LiFeO2 (space group P4/mbm) by r2SCAN+U → largest atomic moment 3.83 μB, magnetisation 0.00 T, lead of parallel spins over the best other order -266 meV per magnetic atom [measured: LiFeO2 (tetragonal, I41/amd): ordered moment 4.5 μB (for Fe, 77 K)]
BaHg$_2$ (space group P6/mmm) by DFT-r2SCAN → formation energy -0.58 eV per atom